{"compound": "C38H18O12S2", "space_group": "No. 2", "method": "HSE06", "computed band gap [eV]": 2.41}
{"compound": "MnVS4", "space_group": "No. 10", "method": "r²SCAN+rVV10", "worst-axis ρ_0λ [×10⁻¹⁶ Ω m²]": 151, "spin polarisation of the current [%]": 97}
{"compound": "SrTaO2N", "space_group": "Pmn21", "method": "r2SCAN", "m*_DOS (electrons) [m₀]": 0.54, "effective density of states for electrons at room temperature [per cm³]": 1e+19, "energy difference between the first and second conduction bands [eV]": 0.16, "valence-band hole effective mass [m₀]": 0.85, "density of states effective mass of holes [m₀]": 2.4, "N_v at room temperature [per cm³]": 9.5e+19}
{"compound": "LiScF4", "space_group": "I41/a", "method": "r2SCAN", "B/G ratio": 2.97, "longitudinal sound velocity [km/s]": 6.53, "S-wave velocity V_S [km/s]": 3.15, "Debye sound velocity v_D [km/s]": 3.54, "Debye temperature [K]": 484, "lower limit of lattice thermal conductivity [W/(m K)]": 1.5}